Simulation summary

crystal, symmetry, system, functional, remark, energy relative to the unstrained cell [meV/atom], "uniaxial stress, positive in tension [GPa]"
Rh2O3(II)-type Fe2O3, Pbcn, "+1% uniaxial strain along [100], other dimensions held", GGA-PBEsol, doubtful, 1.293, 5.142
beta-Li3TaO4, C2/c, +2% uniaxial strain along [001], MACE-MPA-0 (machine-learned potential), -, 1.736, 2.769